DFT results

At the r²SCAN level, Mg₈ZnIn₂ (space group Immm, No. 71) shows an average Bader volume per Mg atom of 9.4 Å^3, an average Bader volume per Zn atom of 50.8 Å^3 and an average Bader volume per In atom of 57.1 Å^3.